Computed values

With r²SCAN+U, we obtain for the manganese iron oxide Mn2FeO6 (P2_1/c) a formation energy of -1.6 eV/atom.
Calculations on W2I3Br3 (P-62m) with r²SCAN+U+rVV10 yield a formation energy of -0.4 eV/atom.